Formula, Space group, Case, Theory, Remark, net spin moment [Bohr magnetons per atom]
Co4Cr(1 1 0) surface, I4/m, film 11.6 angstroms in thickness, GGA-PBEsol, doubtful, 0.8